| compound | case | method | remark | result |
|---|---|---|---|---|
| bare tetragonal SrTiO3(001), SrO-ended | ordered monolayer of the alcohol C18H38O (R-OH → RO* + H*, R = octadecyl, H* on a surface anion), 1-molecule cell, 3.3 molecules/nm² | rev-vdW-DF2 | not checked against measurements | ΔE_rxn per molecule (vs uncoated surface + gas, negative if favourable) -2.75 eV; reaction energy per unit area relative to the uncoated surface and gas-phase molecules (negative = favorable) -9.1 eV/nm² |
| clean Al(111) | ordered monolayer of the phosphonic acid C6H2F5O3P (R-PO(OH)2 → RPO3H* + ½ H2, R = pentafluorophenyl), 1-molecule cell, 2.9 molecules/nm² | r2SCAN+rVV10 on rev-vdW-DF2 geometries | not checked against measurements; a thicker slab binds a little more weakly | ΔE_rxn per molecule (vs uncoated surface + gas, negative if favourable) -2.69 eV |
| adsorbate-free GaN(10-10) | ordered monolayer of the carboxylic acid C12H24O3 (R-COOH → RCOO* + H*, R = 11-hydroxyundecyl, H* on a surface anion), 2-molecule cell, 4.06 molecules/nm² | BEEF-vdW on rev-vdW-DF2 geometries | not checked against measurements | ΔE_rxn per molecule (vs uncoated surface + gas, negative if favourable) -3.56 eV |
| pristine (001) facet of monoclinic-phase HfO2 | ordered monolayer of the carboxylic acid C7H5F9O2 (R-COOH → RCOO* + H*, R = 1H,1H,2H,2H-perfluorohexyl, H* on a surface anion), 2-molecule cell, 2.53 molecules/nm² | BEEF-vdW on rev-vdW-DF2 geometries | not checked against measurements; the surface may rebuild to a lower form; includes a rearrangement of the surface | ΔE_rxn per molecule (vs uncoated surface + gas, negative if favourable) -2.61 eV |
| uncoated rutile-phase TiO2(110) | ordered monolayer of the phosphonic acid C12H11O3P (R-PO(OH)2 → RPO3H* + H*, R = biphenyl-4-yl, H* on a surface anion), 2-molecule cell, 3.49 molecules/nm² | rev-vdW-DF2 | not checked against measurements; sensitive to the slab's thickness; protons moved, so the layer isn't quite the equation's product | ΔE_rxn per molecule (vs uncoated surface + gas, negative if favourable) -2.98 eV; reaction energy per unit area relative to the uncoated surface and gas-phase molecules (negative = favorable) -10.4 eV/nm² |
| adsorbate-free AlN(10-10) | ordered monolayer of the phosphonic acid C12H24F3O3P (R-PO(OH)2 → RPO3H* + H*, R = 12,12,12-trifluorododecyl, H* on a surface anion), 1-molecule cell, 3.24 molecules/nm² | r2SCAN+rVV10 on rev-vdW-DF2 geometries | not checked against measurements; protons moved, so the layer isn't quite the equation's product | ΔE_rxn per molecule (vs uncoated surface + gas, negative if favourable) -7.87 eV |
| adsorbate-free NiAl(110) | ordered monolayer of the sulfonic acid C4H10O3S (R-SO3H → RSO3* + ½ H2, R = butyl), 2-molecule cell, 3.46 molecules/nm² | rev-vdW-DF2 | not checked against measurements | ΔE_rxn per molecule (vs uncoated surface + gas, negative if favourable) -2.13 eV; reaction energy per unit area relative to the uncoated surface and gas-phase molecules (negative = favorable) -7.4 eV/nm²; work function of the bare surface 4.91 eV |
| clean Ag(111) | ordered monolayer of the sulfonic acid C18H38O3S (R-SO3H → RSO3* + ½ H2, R = octadecyl), 1-molecule cell, 3.47 molecules/nm² | BEEF-vdW on rev-vdW-DF2 geometries | not checked against measurements | ΔE_rxn per molecule (vs uncoated surface + gas, negative if favourable) -1.81 eV; work function of the bare surface 4.68 eV |
| adsorbate-free ZrN(100) | ordered monolayer of the amine C8H19N (R-NH2 → RNH2*, R = octyl), 1-molecule cell, 3.18 molecules/nm² | BEEF-vdW on rev-vdW-DF2 geometries | not checked against measurements | ΔE_rxn per molecule (vs uncoated surface + gas, negative if favourable) -1.22 eV; work function of the bare surface 2.70 eV |
| bare Rh(111) | ordered monolayer of the thiol C6H5F9S (R-SH → RS* + ½ H2, R = 1H,1H,2H,2H-perfluorohexyl), 2.68 molecules per nm², 1 per cell | rev-vdW-DF2 | not checked against measurements | ΔE_rxn per molecule (vs uncoated surface + gas, negative if favourable) -2.42 eV; reaction energy per unit area relative to the uncoated surface and gas-phase molecules (negative = favorable) -6.5 eV/nm²; work function of the bare surface 5.46 eV |
| bare β-Ga2O3(010) | ordered monolayer of the thiol C8H18S (R-SH → RS* + H*, R = octyl, H* on a surface anion), 2-molecule cell, 2.91 molecules/nm² | optB88-vdW on rev-vdW-DF2 geometries | not checked against measurements; the uncoated surface has a lower, rebuilt form | ΔE_rxn per molecule (vs uncoated surface + gas, negative if favourable) -3.11 eV |
| 4H-SiC(0001), with one OH on each top Si atom | ordered monolayer of the aminosilane C15H36N2Si (O-H* + R-SiMe2(NMe2) → O-SiMe2R* + HNMe2, R = 11-aminoundecyl), 1-molecule cell, 2.44 molecules/nm² | r2SCAN+rVV10 on rev-vdW-DF2 geometries | not checked against measurements; on the hexagonally stacked one of this polytype's two terraces | ΔE_rxn per molecule (vs uncoated surface + gas, negative if favourable) -0.98 eV |
| clean Au(111) | ordered monolayer of the alkyne C12H5F17 (R-C≡CH → RCC* + ½ H2, R = 1H,1H,2H,2H-perfluorodecyl), 1-molecule cell, 2.75 molecules/nm² | BEEF-vdW on rev-vdW-DF2 geometries | not checked against measurements; without the herringbone reconstruction | ΔE_rxn per molecule (vs uncoated surface + gas, negative if favourable) -0.10 eV; work function of the bare surface 5.37 eV |
| bare Nb(110) | ordered monolayer of the thiol C12H26S (R-SH → RS* + ½ H2, R = dodecyl), 4.34 molecules per nm², 1 per cell | BEEF-vdW on rev-vdW-DF2 geometries | not checked against measurements | ΔE_rxn per molecule (vs uncoated surface + gas, negative if favourable) -3.26 eV; work function of the bare surface 4.68 eV |
| clean W(110) | ordered monolayer of the carboxylic acid C7HF5O2 (R-COOH → RCOO* + ½ H2, R = pentafluorophenyl), 2-molecule cell, 3.54 molecules/nm² | rev-vdW-DF2 | not checked against measurements; a carboxylate has bent over, and binds through its carbon too | ΔE_rxn per molecule (vs uncoated surface + gas, negative if favourable) -2.64 eV; reaction energy per unit area relative to the uncoated surface and gas-phase molecules (negative = favorable) -9.4 eV/nm² |
| uncoated rutile-phase SnO2(110) | ordered monolayer of the phosphonic acid C12H11O3P (R-PO(OH)2 → RPO3H* + H*, R = biphenyl-4-yl, H* on a surface anion), 1-molecule cell, 2.33 molecules/nm² | rev-vdW-DF2 | not checked against measurements; sensitive to the slab's thickness; protons moved, so the layer isn't quite the equation's product | ΔE_rxn per molecule (vs uncoated surface + gas, negative if favourable) -4.18 eV; reaction energy per unit area relative to the uncoated surface and gas-phase molecules (negative = favorable) -9.7 eV/nm² |
| uncoated rutile-phase GeO2(110) | ordered monolayer of the phosphonic acid C4H11O3P (R-PO(OH)2 → RPO3H* + H*, R = butyl, H* on a surface anion), 3-molecule cell, 4.2 molecules/nm² | r2SCAN+rVV10 on rev-vdW-DF2 geometries | not checked against measurements; sensitive to the slab's thickness; not every molecule is bonded to the surface; protons moved, so the layer isn't quite the equation's product | ΔE_rxn per molecule (vs uncoated surface + gas, negative if favourable) -3.01 eV |
| clean Ir(111) | ordered monolayer of the phosphonic acid C11H25O4P (R-PO(OH)2 → RPO3H* + ½ H2, R = 11-hydroxyundecyl), 1-molecule cell, 3.93 molecules/nm² | optB88-vdW on rev-vdW-DF2 geometries | not checked against measurements; a thicker slab probably binds a little more strongly | ΔE_rxn per molecule (vs uncoated surface + gas, negative if favourable) -2.72 eV |
| adsorbate-free TiN(100) | ordered monolayer of the sulfonic acid C8H18O3S (R-SO3H → RSO3* + ½ H2, R = octyl), 1-molecule cell, 3.74 molecules/nm² | r2SCAN+rVV10 on rev-vdW-DF2 geometries | not checked against measurements | ΔE_rxn per molecule (vs uncoated surface + gas, negative if favourable) -3.53 eV; work function of the bare surface 2.79 eV |
| clean Re(0001) | ordered monolayer of the thiol C4H10S (R-SH → RS* + ½ H2, R = butyl), 1-molecule cell, 3.81 molecules/nm² | r2SCAN+rVV10 on rev-vdW-DF2 geometries | not checked against measurements | ΔE_rxn per molecule (vs uncoated surface + gas, negative if favourable) -2.47 eV; work function of the bare surface 5.18 eV |
| adsorbate-free MgO(100) | ordered monolayer of the carboxylic acid C11H5F17O2 (R-COOH → RCOO* + H*, R = 1H,1H,2H,2H-perfluorodecyl, H* on a surface anion), 2-molecule cell, 3.25 molecules/nm² | BEEF-vdW on rev-vdW-DF2 geometries | not checked against measurements | ΔE_rxn per molecule (vs uncoated surface + gas, negative if favourable) -2.09 eV |
| bare w-ZnO(10-10) | ordered monolayer of the alcohol C12H26O (R-OH → RO* + H*, R = dodecyl, H* on a surface anion), 3-molecule cell, 4.47 molecules/nm² | BEEF-vdW on rev-vdW-DF2 geometries | not checked against measurements; protons moved, so the layer isn't quite the equation's product | ΔE_rxn per molecule (vs uncoated surface + gas, negative if favourable) -1.83 eV |
| clean Ta(110) | ordered monolayer of the phosphonic acid C12H11O3P (R-PO(OH)2 → RPO3H* + ½ H2, R = biphenyl-4-yl), 2-molecule cell, 5.21 molecules/nm² | r2SCAN+rVV10 on rev-vdW-DF2 geometries | not checked against measurements; a proton has passed between the heads, so the equation gives their average form | ΔE_rxn per molecule (vs uncoated surface + gas, negative if favourable) -3.43 eV |
| hydroxylated α-Al2O3(0001), with 15.3 bridging OH per nm² | ordered monolayer of the aminosilane C10H16F9NSi (O-H* + R-SiMe2(NMe2) → O-SiMe2R* + HNMe2, R = 1H,1H,2H,2H-perfluorohexyl), 2.56 molecules per nm², 2 per cell | r2SCAN+rVV10 on rev-vdW-DF2 geometries | not checked against measurements | ΔE_rxn per molecule (vs uncoated surface + gas, negative if favourable) -0.79 eV |
| clean tetragonal W2N(001) with the β-Mo2N structure | ordered monolayer of the amine C18H39N (R-NH2 → RNH2*, R = octadecyl), 1-molecule cell, 5.46 molecules/nm² | r2SCAN+rVV10 on rev-vdW-DF2 geometries | not checked against measurements; the uncoated surface has a lower, rebuilt form | ΔE_rxn per molecule (vs uncoated surface + gas, negative if favourable) -2.80 eV |
| pristine (-111) facet of monoclinic-phase ZrO2 | ordered monolayer of the phosphonic acid C7H9O3P (R-PO(OH)2 → RPO3H* + H*, R = benzyl, H* on a surface anion), 1-molecule cell, 2.25 molecules/nm² | BEEF-vdW on rev-vdW-DF2 geometries | not checked against measurements; protons moved, so the layer isn't quite the equation's product | ΔE_rxn per molecule (vs uncoated surface + gas, negative if favourable) -3.09 eV |
| clean Pt(111) | ordered monolayer of the alkyne C8H6 (R-C≡CH → RCC* + ½ H2, R = phenyl), 1-molecule cell, 3.75 molecules/nm² | rev-vdW-DF2 | not checked against measurements | ΔE_rxn per molecule (vs uncoated surface + gas, negative if favourable) -1.73 eV; reaction energy per unit area relative to the uncoated surface and gas-phase molecules (negative = favorable) -6.5 eV/nm²; work function of the bare surface 5.99 eV |
| unpassivated (0001) face of hexagonal La2O3 | ordered monolayer of the sulfonic acid C6H6O3S (R-SO3H → RSO3* + H*, R = phenyl, H* on a surface anion), 2-molecule cell, 3.74 molecules/nm² | r2SCAN+rVV10 on rev-vdW-DF2 geometries | not checked against measurements; includes a rearrangement of the surface | ΔE_rxn per molecule (vs uncoated surface + gas, negative if favourable) -3.15 eV |
| adsorbate-free RuO2(110) | ordered monolayer of the phosphonic acid C12H27O3P (R-PO(OH)2 → RPO3H* + H*, R = dodecyl, H* on a surface anion), 2-molecule cell, 3.4 molecules/nm² | BEEF-vdW on rev-vdW-DF2 geometries | not checked against measurements; r2SCAN+rVV10's magnetism here may be an artefact; a proton has passed between the heads, so the equation gives their average form; without spin, though the layer may be magnetic | ΔE_rxn per molecule (vs uncoated surface + gas, negative if favourable) -3.10 eV |
| clean Cu(100) | ordered monolayer of the alcohol C10H5F17O (R-OH → RO* + ½ H2, R = 1H,1H,2H,2H-perfluorodecyl), 1-molecule cell, 3.16 molecules/nm² | r2SCAN+rVV10 on rev-vdW-DF2 geometries | not checked against measurements | ΔE_rxn per molecule (vs uncoated surface + gas, negative if favourable) -1.43 eV; work function of the bare surface 4.66 eV |
| bare WC(0001), ending in W | ordered monolayer of the thiol C10H5F17S (R-SH → RS* + ½ H2, R = 1H,1H,2H,2H-perfluorodecyl), 1-molecule cell, 2.28 molecules/nm² | optB88-vdW on rev-vdW-DF2 geometries | not checked against measurements | ΔE_rxn per molecule (vs uncoated surface + gas, negative if favourable) -3.61 eV |
| bare CoSi2(111), ending in a Si-Co-Si trilayer | ordered monolayer of the phosphonic acid C4H11O3P (R-PO(OH)2 → RPO3H* + ½ H2, R = butyl), 2-molecule cell, 3.28 molecules/nm² | BEEF-vdW on rev-vdW-DF2 geometries | not checked against measurements; a proton has passed between the heads, so the equation gives their average form; includes a rearrangement of the surface | ΔE_rxn per molecule (vs uncoated surface + gas, negative if favourable) -1.90 eV |